First-principles data

Compound  Symmetry  Theory  Energy of formation [eV/atom]
Sr2ZrPdO6  Fm-3m  OFR2  -2.51